Calculated properties

Formula; Symmetry; Theory; Remark; Highest zone-center phonon frequency [cm⁻¹]
LiBaBiTeO₆; F4̄3m; DFT-r2SCAN; without LO-TO splitting; 736